First-principles data

Task: estimate the PBEsol on HSE06 geometries result for Ga on As's site next to Si on As's site in zinc-blende GaAs (F-43m) (charge 0, spin 1/2, about C1 symmetry, nucleus: As with 4 Ga at 2.45 to 2.47 Å, 4.04 Å from the atom with the most spin) (remark: sensitive to the k-mesh; the isotropic part lacks core polarization; in a test radical the isotropic part was over 25% off the all-electron value).
Answer: isotropic ⁷⁵As hyperfine coupling a 25.9 MHz and axial ⁷⁵As hyperfine coupling b (A∥ = a + 2b) 20.4 MHz